DFT results

When monoclinic NaZn3(H2AsO4)(AsO4)2 (C2/c, #15) is calculated with HSE06 hybrid DFT, the calculated band gap is 4.61 eV.
We ran HSE06 hybrid DFT on monoclinic lanthanum chromate(V) (P2_1/c, #14) and found that its maximum absolute site-projected moment within Cr spheres is 0.77 μB.
We ran r2SCAN+rVV10 on CaSbTe2 (P4/mmm) and found that its 450 nm reflectance is 45 %, its 550 nm reflectance is 57 %, its 633 nm reflectance is 60 % and its 650 nm reflectance is 59 %.
We ran r2SCAN meta-GGA on monoclinic Na2Al2SnS6 (C2/m, #12) and found that its average volume of sodium atoms by Bader partitioning is 9.5 Å^3, its average volume of aluminum atoms by Bader partitioning is 4.7 Å^3, its average volume of tin atoms by Bader partitioning is 14.0 Å^3 and its average volume of sulfur atoms by Bader partitioning is 30.1 Å^3.
When monoclinic Cs5NaCl6 (C2/m, #12) is calculated with r2SCAN+rVV10, the mean Bader charge on cesium atoms is 0.85 e, the mean Bader charge on sodium atoms is 0.90 e and the mean Bader charge on chlorine atoms is -0.86 e.
We ran r2SCAN meta-GGA on tetragonal BaSr2CaAu (P4/mmm, #123) and found that its unscreened plasma frequency is 2.59 eV, its √⟨v_F²⟩ is 3.74 ×10⁵ m/s, its resistivity–mean free path product (ρλ) is 31.1 ×10⁻¹⁶ Ω m², its minimum unscreened plasma frequency is 2.52 eV, its largest principal plasma frequency is 2.73 eV and its ρλ product along the best axis is 29.7 ×10⁻¹⁶ Ω m².
We ran r2SCAN+rVV10 on monoclinic C6H4Cl3N (P2_1, #4) and found that its energy above hull (E_hull) is 221 meV/atom, its E_coh is 4.73 eV/atom and its D_calc is 1.83 g cm⁻³.
When orthorhombic Sr3Ni2O5 (Immm, #71) is calculated with r2SCAN+U, the bandgap pressure coefficient αP is 0.9 meV/GPa, the calculated V(dE_g/dV) is -0.10 eV, the calculated direct band gap deformation potential ∂Eg,dir/∂ln V is -0.51 eV and the modulus of hydrostatic compression is 120 GPa.